Calculated properties

Formula, Case, Functional, Remark, Infrared intensity per cell of a single line as high as the gain peak [km/mol]
H/Si(111) at 1 ML coverage (one H atop each surface Si), "gain peak (mostly the rock of CH3 bonded to N; the higher in wavenumber of 2 such) in the infrared difference spectrum (after less before, reacting groups only, field normal to the surface, 20 cm-1 line width) of the step Si-H* + Hf(NEtMe)4 → Si-Hf(NEtMe)3* + HNEtMe, 1.2 nm² cell", r2SCAN+rVV10, "not checked against measurements; this method's intensities are noisy on Si and Ge, and weak ones by twofold or more; the product may have lower forms", 12
uncovered (0001) face of ruthenium, "gain peak (mostly the N-H stretch of NH bonded to N and two Ru) in the infrared difference spectrum (after less before, reacting groups only, field normal to the surface, 20 cm-1 line width) of the step N2H4 → NHNH2* + H* (N2H4 dissociates at a bond to H), 1.0 nm² cell", r2SCAN+rVV10, not checked against measurements; the product may have lower forms, 4.1
α-cristobalite SiO2(101) with 4.9 single silanols per nm², "gain peak (mostly the O-H stretch of hydrogen-bonded OH bonded to Si; the higher in wavenumber of 2 such) in the infrared difference spectrum (after less before, reacting groups only, field normal to the surface, 20 cm-1 line width) of the step O-H* + SiPh(OMe)3 → O-SiPh(OMe)2* + MeOH, 1.6 nm² cell", r2SCAN+rVV10, not checked against measurements; the product may have lower forms, 140
"NH2/NH-terminated β-Si3N4(0001) (6.0 NH2 nm⁻², 6.0 NH nm⁻²)", "gain peak (mostly the bend of NH bonded to Hf and Si) in the infrared difference spectrum (after less before, reacting groups only, field normal to the surface, 20 cm-1 line width) of the step N-H* + Hf(MeCp)2Me(OMe) → N-Hf(MeCp)2(OMe)* + CH4, 1.5 nm² cell", r2SCAN+rVV10, not checked against measurements; the product may have lower forms, 85
"Ge(100)-(2×1), with one OH and one H on each dimer, and every OH on the same side of the row", "gain peak (mostly the O-H stretch of OH bonded to Ge; the lower in wavenumber of 2 such) in the infrared difference spectrum (after less before, reacting groups only, field normal to the surface, 20 cm-1 line width) of the step O-H* + HfCl4 → O-HfCl3* + HCl, 1.3 nm² cell", r2SCAN+rVV10, "not checked against measurements; this method's intensities are noisy on Si and Ge, and weak ones by twofold or more; the product may have lower forms", 7.9
"hydroxylated α-Al2O3(0001), with 15.3 bridging OH per nm²", "gain peak (mostly the umbrella of CH3 bonded to Si; the lower in wavenumber of 2 such) in the infrared difference spectrum (after less before, reacting groups only, field normal to the surface, 20 cm-1 line width) of the step O-H* + SiMe3Cl → O-SiMe3* + HCl, 1.4 nm² cell", r2SCAN+rVV10, not checked against measurements; the product may have lower forms, 5.4
AlN(10-10) with NH2 and H coadsorbed one per site on all first-layer Al and N atoms respectively, "gain peak (mostly the symmetric C-H stretch of CH3 bonded to Si) in the infrared difference spectrum (after less before, reacting groups only, field normal to the surface, 20 cm-1 line width) of the step N-H* + SiMe3(NMe2) → N-SiMe3* + HNMe2, 0.9 nm² cell", r2SCAN+rVV10, not checked against measurements; the product may have lower forms, 3.7